First-principles data

- aqueous cleavage of the Ge-O bond of Ge(GeH3)(OH)2-OGeH3 (a cluster model of germanium's native oxide) by H2O2 (keeping its O-O bond), associative pathway, 3 additional explicit waters, etchant concentration 1 mol/L: LC-ωPBE-D3(BJ)/SMD//B3LYP-D4 (remark: this method missed its lab check; the change with temperature is unreliable) base-10 logarithm of the per-bond Eyring rate in s⁻¹ at 80 °C and an etchant concentration of 1 mol L⁻¹ -1.9
- Al2O3 on Ge(001), Ge atom (bonded to 1 N at 1.92 Å and 3 Ge at 2.49 to 2.57 Å; bonded to the added N; 1.8 Å into the Ge from the interface) at a Ge dangling bond (backed by three Ge) with N in place of the Ge (charge -2; 1.2 Å into the Ge from the interface) in a stack: r²SCAN ΔSCF on HSE06 geometries (remark: atoms' shifts narrowly missed their lab check; one small model of the interface) Ge 2p binding energy minus its mean over interior atoms of the germanium without the defect -0.43 eV
- Al atom replacing Ni at the coincident-lattice interface between orthorhombic Pnma NiSi(010) and two graphene layers, interfacial area of 1.13 nm² per solute, 4:21 surface-cell matching, rotated 12.6°, strains of 2.4% and 1% applied to the graphene: rev-vdW-DF2 (remark: not checked against measurements; an idealized interface, with no sites tried inside the graphene) energy of the solute at its most stable segregation site minus that on a substitutional site in bulk NiSi -1.98 eV
- substitutional N on the O site in amorphous In-Ga-O (In:Ga = 1:5), site average (8 sites), 3 Ga around the replaced O: HSE06 hybrid DFT (remark: a learned potential made the glass; not checked against measurements, and a related check on crystals missed) (+/-) thermodynamic transition level above the valence band edge 2.09 eV
- amorphous GaZnO_x (Ga/Zn = 1/1), O atom (bonded to 2 Ga and 1 Zn; 3.75 Å from the defect) at an O vacancy holding one H (charge -1; as H on metal; the missing O was bonded to 2 Ga and 1 Zn; nearest metals Ga at 1.4 Å, Ga at 2.0 Å, Zn at 2.0 Å, Ga at 3.3 Å and Ga at 3.5 Å): HSE06 on r²SCAN geometries (remark: such values missed their lab check; a learned potential made the glass; metals trap two of the electrons; includes a lasting rearrangement of the glass) ¹⁷O quadrupolar coupling constant C_Q 5.60 MHz
- SiH3CH2CHCH2* → SiH2CH2CHCH2* + H* on Co/Si-terminated CoSi2(110): harmonic transition-state theory on optB88-vdW//rev-vdW-DF2 (remark: the same calculation in rev-vdW-DF2 missed its lab check on barriers; it probably has a faster way to split; the saddle is mainly another motion than the bond's breaking) log10(k_f/s⁻¹) at 200 °C 6.1, log10(k_f/s⁻¹) at 300 °C 7.2, log10(k_f/s⁻¹) at 400 °C 8.0, log10 of the reverse rate constant in s⁻¹ at 300 °C, per site at unit coverages 2.3, log10 of the reactive sticking coefficient at 300 °C 0.0
- zircon-type hafnium silicate, Si–N defect pair (Si_Hf–N_O), charge -2, spin 1/2, about C1 symmetry, nucleus: Hf with 7 O at 2.12 to 2.29 Å and 1 N at 2.15 Å, 3.05 Å from the atom with the most spin: PBEsol on HSE06 geometries (remark: the isotropic part lacks core polarization) isotropic hyperfine coupling constant of ¹⁷⁷Hf 10.4 MHz, axial part (A∥ − A_iso)/2 of the ¹⁷⁷Hf hyperfine tensor -0.26 MHz
- zinc-blende Si0.5Ge0.5, Pd at the Si position (Pd_Si), an ordered alloy, charge +1, spin 1/2, about C3v symmetry, nucleus: Si with 4 Ge at 2.40 Å, 10.02 Å from the atom with the most spin, mean of 3 alike: DD-PBE0 on HSE06 geometries (remark: sensitive to the k-mesh; rough, as it's sensitive to the k-mesh; the isotropic part lacks core polarization) Si-29 contact hyperfine constant -2.95 MHz, silicon-29 dipolar hyperfine coupling constant (A∥ − A_iso)/2 -1.19 MHz
- amorphous In-Ga-Zn oxide (In:Ga:Zn = 1:4:1), O atom (bonded to 2 Ga and 1 Zn at 1.83 to 1.99 Å) (the higher in coupling of 2 such), defect-free, quenched sample 7: HSE06 on r²SCAN geometries (remark: such values missed their lab check; a learned potential made the glass) ¹⁷O quadrupolar coupling constant C_Q 6.47 MHz
- W (tungsten) (space group #223), Fe_i diffusion: RPBE on r²SCAN geometries (remark: not checked against measurements) solution energy at the highest saddle point, relative to bulk Fe 5.33 eV
- Ge (space group Fd-3m), interstitial F at the 90° Shockley partial, Burgers vector 1/6⟨112⟩, line along ⟨110⟩, glide plane (111), core structure: glide set, with the single-period reconstruction, one defect per 16.1 Å of line: r2SCAN meta-GGA shortest interatomic distance from F in the bulk crystal (charge state -1) 2.42 Å, net charge on the fluorine atom from Löwdin population analysis, for the bulk defect with total charge -1 -0.58 e
- dangling bond on a Si atom with two Si-Ge bonds and one Si-Si bond near the interface of a HfO2/SiO2 gate stack on Si0.75Ge0.25(001) pseudomorphically strained to Si, 0.6 Å into the Si0.75Ge0.25 from interface 4, the lower (001) face of Si0.75Ge0.25 against SiO2, total charge 0, reaction: Si-H + H2O → Si-OH + H2: RPBE (remark: one path at one site in one model; not checked against measurements) energy barrier from the initial state to the transition state 1.51 eV, activation energy for the reverse reaction, E_a,r 1.54 eV, energy of the final state relative to the initial state -0.03 eV
- (101) surface of α-cristobalite SiO2 with 4.9 Q³ silanols/nm², band of the O-H stretch of weakly hydrogen-bonded OH bonded to Si and Zn (one mode per cell) at the reacting site before the step Zn-O-H* + HfCl4 → Zn-O-HfCl3* + HCl (earlier: ZnMe2 binds at O-H and loses Me as CH4, then H2O replaces the grafted group's Me with OH, releasing CH4), A_cell = 1.6 nm²: r²SCAN+rVV10 avg. bond length (stretching bonds) 0.970 Å, longitudinal Cartesian force constant between the bonded atoms 46.6 eV/Å², H···O hydrogen bond distance 2.44 Å
- solid Sn(tBu)2(OAc)2, molecular crystal, space group P21/c, 4 formula units per primitive cell: PBE0-D4//rev-vdW-DF2 (remark: the same calculation in rev-vdW-DF2 missed its lab check on differences between like compounds) Δ_subH at 298 K 91.2 kJ mol⁻¹
- defect complex of an oxygen vacancy and an added nitrogen atom near the a-HfO2/a-InGa3Zn2O8 heterointerface, distance from interface 1 into the amorphous HfO2: 1.0 Å: r2SCAN meta-GGA (remark: one site in one model; shallow levels aren't counted; the defect moves or rebonds away from this site; includes a wider rearrangement of the stack; a more oxidized form may be more stable) stable charge state at the VBM of amorphous InGa3Zn2O8 5 e
- initially bare ZrN(100), after adsorbing 9.5 O per nm², 0.84 nm² cell: rev-vdW-DF2//r²SCAN+rVV10 (remark: a rebuilt layer, which a real surface needn't reach; the slab may be too thin) electron work function 5.05 eV, modification-induced work function change, ΔΦ 2.32 eV
- AlN (aluminum nitride), Y–Hf defect pair (Y_Al–Hf_Al), charge -1, spin 1, about Cs symmetry, nucleus: Y with 5 N at 2.18 to 2.97 Å, part of the defect, 2.92 Å from the atom with the most spin: DD-PBE0 on HSE06 geometries atomic spin population (Voronoi partitioning) 0.360 electrons
- RhSi (rhodium silicide) (space group #62), vacancy-assisted Os migration, Rh-substitutional, in a pair with V_Rh, axes chosen so that c > a > b: r2SCAN meta-GGA (remark: not checked against measurements; activation energies built on it missed their lab check) E_m along [010] 3.32 eV, upper-bound migration barrier for diffusion in the (001) plane 3.45 eV, upper limit on the migration energy for diffusion in all three dimensions 4.28 eV, maximum saddle-point energy of the dopant-moving jumps, with the lowest dopant–vacancy pair as zero 3.32 eV
- aqueous-phase oxidation of the Si-Si bond of SiF3-Si(GeH3)3 (SiGe cluster model) by HO2⁻, stepwise oxidative pathway, 1 M etchant, 3 added explicit waters: ωB97M-V/SMD//B3LYP-D4 (remark: this method missed its lab check; another path, with a much lower barrier, may be taken instead) ΔG‡ at 25 °C (maximum rise in G from the reactants or any prior minimum) 38.3 kJ mol⁻¹, base-10 logarithm of the per-bond Eyring rate in s⁻¹ at 25 °C and an etchant concentration of 1 mol L⁻¹ 6.1
- β-Si3N4(0001) slab covered with 6.0 F/nm² and 6.0 NH/nm², etch step (*N)2(*NH)SiF + HF(g) → (*N)(*NH)SiF2 + *NH (HF breaking the Si-N back bond (to *N)), 1.50 nm² slab model: transition-state theory on HSE06-D3(BJ)//r²SCAN+rVV10 (remark: r2SCAN+rVV10 missed its lab check on barriers) base-10 logarithm of the reaction rate in s⁻¹ per unoccupied site, starting from the gaseous reactant at 1 Torr and 25 °C -15.2, base-10 logarithm of the reaction rate in s⁻¹ per unoccupied site, starting from the gaseous reactant at 1 Torr and 250 °C -7.8, base-10 logarithm of the reaction rate in s⁻¹ per unoccupied site, starting from the gaseous reactant at 1 Torr and 600 °C -3.8, base-10 logarithm of the first-order rate constant in s⁻¹ for reaction of the adsorbed reactant at 25 °C -8.1
- polar orthorhombic (Pca21) HfO2 with Sc on 6.25% of the cation sites and compensating vacancies on 1.56% of the O sites, (001) thin film, in-plane biaxial strain -1%, one Hf30Sc2O63 quasirandom supercell, homogeneous ferroelectric switching along the polar/spacer layer-exchange path: r²SCAN+rVV10 (remark: not checked against measurements) energy barrier to polarisation reversal, ΔE_b 72.3 meV per formula unit, ΔE between final and initial polarization states, E_final − E_initial, with dopants kept on their original sites 14.7 meV per formula unit, P_s = ΔP/2 along the c axis 53.2 μC/cm2
- 3C-SiC(001)-2×1, otherwise covered with H, reaction H2O(g) → OH* + H* (dissociative adsorption) at the two atoms of one dimer (bare Si and bare Si), lateral cell area of 1.52 nm²: RPBE//r²SCAN+rVV10 (remark: r2SCAN+rVV10 missed its lab check on barriers) activation energy from the adsorbed state 0.34 eV, E_TS − E(separated reactants) -0.31 eV, backward reaction barrier 2.86 eV
- bare Ta(110), ordered monolayer of the phosphonic acid C11H23O3P (R-PO(OH)2 → RPO3H* + ½ H2, R = undec-10-enyl), 3.72 molecules per nm², 2 per cell: r²SCAN+rVV10 on rev-vdW-DF2 geometries (remark: not checked against measurements) energy of reaction per attached molecule starting from the unfunctionalised substrate and the gas (negative if downhill) -4.21 eV, substrate workfunction (WF) before SAM deposition 5.00 eV
- InGaZnO4 quenched into the amorphous state at 3 K ps⁻¹, O atom (bonded to 1 In, 2 Ga and 1 Zn; 3.27 Å from the defect) at an O vacancy holding one H (charge -1; as H on metal; the missing O was bonded to 1 In, 1 Ga and 2 Zn; nearest metals Zn at 1.3 Å, Ga at 1.9 Å, Zn at 1.9 Å, In at 2.6 Å and Ga at 3.2 Å): r2SCAN meta-GGA (remark: such values missed their lab check; a learned potential made the glass; it may ionize in a larger cell; metals trap two of the electrons, and in HSE06 such forms are almost never as stable as charge +1) ¹⁷O quadrupolar coupling constant C_Q -1.75 MHz, asymmetry η_Q of the quadrupole coupling tensor 0.83